{"compound": "NiPt5", "space_group": "#12", "method": "r2SCAN", "net magnetization [μB per atom]": 0.50}
{"compound": "LiCeIn2Br6", "space_group": "P21/c", "method": "r2SCAN+U", "net magnetization [μB per atom]": 0.10}
{"compound": "GdP2RbSe6", "space_group": "#4", "method": "r2SCAN+rVV10", "net magnetization [μB per atom]": 0.70}
{"compound": "Cs2NpS6Sr2", "space_group": "#12", "method": "r2SCAN+rVV10", "net magnetization [μB per atom]": 0.00}
{"compound": "La2MoO5", "space_group": "#87", "method": "r2SCAN+U", "net magnetization [μB per atom]": 0.00}
{"compound": "Na2Np2O7Rb", "space_group": "#139", "method": "r2SCAN", "net magnetization [μB per atom]": 0.08}
{"compound": "BrRh2Sr2", "space_group": "#194", "method": "r2SCAN+rVV10", "net magnetization [μB per atom]": 0.00}
{"compound": "AuBa2CoN", "space_group": "#123", "method": "r2SCAN", "net magnetization [μB per atom]": 0.00}
{"compound": "NiMn(SeO4)2", "space_group": "P-3m1", "method": "r2SCAN+U", "net magnetization [μB per atom]": 0.00}
{"compound": "LiS8Tl3U3", "space_group": "#166", "method": "r2SCAN+rVV10", "net magnetization [μB per atom]": 0.00}
{"compound": "Fe3Ta2Ti", "space_group": "#123", "method": "r2SCAN", "net magnetization [μB per atom]": 0.34}
{"compound": "AgF8K2Sn", "space_group": "#2", "method": "r2SCAN", "net magnetization [μB per atom]": 0.00}
{"compound": "BaCeSe4", "space_group": "#12", "method": "r2SCAN+rVV10", "net magnetization [μB per atom]": 0.00}
{"compound": "SnTe8V4", "space_group": "#216", "method": "r2SCAN+rVV10", "net magnetization [μB per atom]": 0.60}
{"compound": "ordered Hf0.5Zr1.5Co", "space_group": "#42", "method": "r2SCAN", "net magnetization [μB per atom]": 0.00}
{"compound": "Ac3FeGa2O9", "space_group": "#164", "method": "r2SCAN+U", "net magnetization [μB per atom]": 0.00}
{"compound": "BaCl4Pu", "space_group": "#15", "method": "r2SCAN+rVV10", "net magnetization [μB per atom]": 1.00}
{"compound": "CoInSc", "space_group": "#62", "method": "r2SCAN", "net magnetization [μB per atom]": 0.00}
{"compound": "AcF8Li2Np", "space_group": "#82", "method": "r2SCAN", "net magnetization [μB per atom]": 0.00}
{"compound": "La3SnN", "space_group": "P63/mmc", "method": "r2SCAN+rVV10", "net magnetization [μB per atom]": 0.25}
{"compound": "Ni5Si3Y2", "space_group": "#72", "method": "r2SCAN", "net magnetization [μB per atom]": 0.00}
{"compound": "Li2Cu2TiTe4", "space_group": "C2/m", "method": "r2SCAN+rVV10", "net magnetization [μB per atom]": 0.00}
{"compound": "O4TaZr", "space_group": "#14", "method": "r2SCAN", "net magnetization [μB per atom]": 0.09}
{"compound": "LaCeGeSi", "space_group": "Amm2", "method": "r2SCAN", "net magnetization [μB per atom]": 0.32}